DFT results

## substitutional N at the O site in a-InGaZnO with In:Ga:Zn = 1:3:2, O site, original bond lengths 1.85 Å (Ga), 2.09 Å (In), 2.09 Å (In)
hybrid DFT (HSE06) results
remark: a learned potential made the glass; not checked against measurements, and a related check on crystals missed; the RPA puts such levels lower in energy; one site in one model
charge-state transition level (-/+) under the CBM: 0.68 eV

## V_O defect in amorphous InGaZnO₄ generated with a cooling rate of 3 K/ps, 168-atom supercell, sample 5
hybrid DFT (HSE06) results
remark: a learned potential made the glass; not checked against measurements; the RPA puts such levels lower in energy
EC − ε(+2/0) with each charge state at its lowest-energy site: -0.21 eV

## substitutional F at the O site in a-InGaZnO with In:Ga:Zn = 1:1:2, on the oxygen site formerly bound to indium at 2.04 and 2.17 Å and to zinc at 2.07 and 2.10 Å
DD-PBE0 results
remark: a learned potential made the glass; not checked against measurements; one site in one model
charge-state transition level (-/+) under the CBM: 0.27 eV

## self-trapped holes (a peroxide at charge +2) in amorphous In-Ga-Zn oxide (In:Ga:Zn = 10:1:1), on atoms within a few Å of an O site at the top of the valence band, originally bonded to Ga at 1.89 Å, In at 2.10 Å, In at 2.25 Å, In at 2.38 Å
DD-PBE0 results
remark: a learned potential made the glass; not checked against measurements, and a related check on crystals missed; a single hole may be bound too weakly; one site in one model; includes a lasting rearrangement of the glass
charge-state transition level (+/2+) under the CBM: 1.09 eV
charge-state transition level (+/2+) referenced to the VBM: 1.76 eV

## an interstitial O2 molecule in amorphous Ga-Zn oxide (Ga:Zn = 1:5), mean over sites beside voids
HSE06 (relaxed in HSE06) results
remark: a learned potential made the glass; not checked against measurements, and a related check on crystals missed
charge-state transition level (2-/0) under the CBM: 0.87 eV
charge-state transition level (2-/-) under the CBM: 0.70 eV

## O_i defect in amorphous In-Zn oxide, cation ratio In:Zn = 1:1, mean across sites
DD-PBE0 results
remark: a learned potential made the glass; not checked against measurements, and a related check on crystals missed
charge-state transition level (2-/0) under the CBM: 0.86 eV
charge-state transition level (2-/0) referenced to the VBM: 1.78 eV

## O_i defect in amorphous In-Ga oxide, cation ratio In:Ga = 2:1, site geometry at q = 0: peroxide, O(1)–Ga 1.96, 2.23 Å, O(2)–Ga 1.96 Å, O(2)–In 2.28 Å
HISS results
remark: a learned potential made the glass; not checked against measurements, and a related check on crystals missed; one site in one model
charge-state transition level (2-/0) under the CBM: 1.27 eV
charge-state transition level (2-/0) referenced to the VBM: 2.10 eV

## V_O containing one H in amorphous In_3Ga_1Zn_1O_x, mean across sites
HISS results
remark: a learned potential made the glass; not checked against measurements; leaves out sites that trap nothing, so probably too deep for the whole film; some of its traps are shallow in r2SCAN, and may ionise in a larger cell
charge-state transition level (-/+) under the CBM: -0.75 eV
+1/-1 defect level depth below the conduction band edge (positive = below EC), after any hop to a lower-energy site in each charge state: -0.83 eV

## O_i defect in amorphous Ga-Zn oxide, cation ratio Ga:Zn = 2:1, at a site where it relaxes in charge state 0 to a peroxide ion, with O–Ga bonds of 2.06 and 2.22 Å on one O and 1.95 and 2.08 Å on the other
HISS results
remark: a learned potential made the glass; not checked against measurements, and a related check on crystals missed; a single hole may be bound too weakly; one site in one model
charge-state transition level (-/0) under the CBM: 1.64 eV
charge-state transition level (2-/-) under the CBM: 2.10 eV
charge-state transition level (-/0) referenced to the VBM: 2.15 eV
charge-state transition level (2-/-) referenced to the VBM: 1.70 eV

## substitutional F at the O site in a-InGaZnO with In:Ga:Zn = 3:2:1, on a threefold-coordinated O site with In neighbors at 2.08, 2.13 and 2.27 Å in the pristine host
hybrid DFT (HSE06) results
remark: a learned potential made the glass; not checked against measurements; one site in one model
charge-state transition level (-/+) under the CBM: -0.45 eV

## substitutional Cl at the O site in a-InGaZnO with In:Ga:Zn = 1:3:6, parent site O, CN = 3: Ga (1.83 Å), Zn (2.04 Å), In (2.13 Å)
DD-PBE0 results
remark: a learned potential made the glass; not checked against measurements; one site in one model
charge-state transition level (-/+) under the CBM: -0.11 eV

## interstitial O in amorphous In-Ga-Zn-O with an In:Ga:Zn atomic ratio of 1:4:1, at a site where it relaxes in charge state 0 to a peroxide ion, with O–Ga bonds of 1.95 and 2.09 Å on one O and 1.92 and 1.96 Å on the other
DD-PBE0 results
remark: a learned potential made the glass; not checked against measurements, and a related check on crystals missed; a single hole may be bound too weakly; one site in one model
charge-state transition level (-/0) under the CBM: 1.86 eV
charge-state transition level (2-/-) under the CBM: 2.14 eV
charge-state transition level (-/0) referenced to the VBM: 2.05 eV
charge-state transition level (2-/-) referenced to the VBM: 1.77 eV

## substitutional F at the O site in a-InGaZnO with In:Ga:Zn = 4:2:3, mean across sites
hybrid DFT (HSE06) results
remark: a learned potential made the glass; not checked against measurements; some of its traps are shallow in r2SCAN, and may ionise in a larger cell
charge-state transition level (-/+) under the CBM: -0.77 eV

## substitutional F at the O site in a-InGaZnO with In:Ga:Zn = 5:1:3, O site, defect-free cell: d(O–Ga) = 1.92 Å, d(O–Zn) = 2.14 Å, d(O–In) = 2.26, 2.28 Å
DD-PBE0 results
remark: a learned potential made the glass; not checked against measurements; one site in one model
charge-state transition level (-/+) under the CBM: -0.43 eV

## interstitial O in amorphous In-Ga oxide (In:Ga = 1:2), at a site where it rests at charge 0 as a peroxide ion, with O bonded to Ga at 1.95 Å, In at 2.25 Å, and O bonded to Ga at 1.97 Å, In at 2.30 Å
DFT (r2SCAN) results
remark: a learned potential made the glass; not checked against measurements, and a related check on crystals missed; the RPA puts such levels lower in energy; one site in one model; includes a lasting rearrangement of the glass
charge-state transition level (2-/0) under the CBM: 1.09 eV

## Cl on O's site in amorphous In-Ga-Zn oxide (In:Ga:Zn = 2:2:1), at an O site originally bonded to In at 2.12 Å, Zn at 2.13 Å, In at 2.19 Å, In at 2.25 Å
HSE06 (relaxed in HSE06) results
remark: a learned potential made the glass; not checked against measurements; one site in one model; includes a lasting rearrangement of the glass
charge-state transition level (-/+) under the CBM: -1.04 eV